Calculated properties

formula & space group & system & method & result \\
\hline
rhombohedral cadmium platinum fluoride CdPtF₆ & R3̄, no. 148 & indium replacing platinum (In_Pt), 1 out of 4 & GGA-PBE & lattice parameter a 5.395 Å; c-axis lattice parameter 14.80 Å; mean dopant–neighbour distance over the 6 closest atoms 2.098 Å; lattice volume change on a per-atom basis 4.416 % \\
orthorhombic titanium niobium silicide TiNbSi₄ & F222, no. 22 & - & GGA-PBEsol & lattice parameter a 4.786 Å; lattice parameter b 8.250 Å; c-axis lattice parameter 8.568 Å \\
W2MoSi6 & C222 & - & r²SCAN & lattice parameter a 4.582 Å; lattice parameter b 7.941 Å; c-axis lattice parameter 6.600 Å \\
HfZrC2 & R-3m & P substituting for C, 1 in 14 & GGA-PBEsol & lattice parameter a 3.311 Å; c-axis lattice parameter 16.22 Å; mean dopant–neighbour distance over the 6 closest atoms 2.462 Å; lattice volume change on a per-atom basis 2.940 % \\
hexagonal beryllium titanium boride BeTiB & P6̄m2, no. 187 & - & GGA-PBE & lattice parameter a 3.275 Å; c-axis lattice parameter 3.152 Å; ρ 3.838 g/cm^3; average nearest-neighbor distance 2.081 Å; smallest interatomic separation 1.891 Å \\
Sb2SeTe2 & R-3m & - & PBE+D3(BJ) & lattice parameter a 4.189 Å; c-axis lattice parameter 58.40 Å; ρ 6.485 g/cm^3; average nearest-neighbor distance 2.957 Å; mean interlayer d-spacing 9.732 Å \\
chalcopyrite AgInSe₂ & - & lead replacing silver (Pb_Ag), 1 out of 8 & r²SCAN & lattice parameter a 6.229 Å; c-axis lattice parameter 11.98 Å; mean dopant–neighbour distance over the 4 closest atoms 2.943 Å; lattice volume change on a per-atom basis 3.457 % \\
copper bromide CuBr₂ & - & isolated sheet & GGA-PBE & lattice parameter a 3.453 Å; lattice parameter b 8.251 Å; z_max − z_min of the atomic positions 3.002 Å \\